Calculated properties

HSE06 run on BiTaO4 (space group Pnna), Sn on Bi's site (remark: further charges may be stable) finished: (−/+) charge transition level above the VBM = 1.93 eV, (−/+) charge transition level below the CBM = 2.52 eV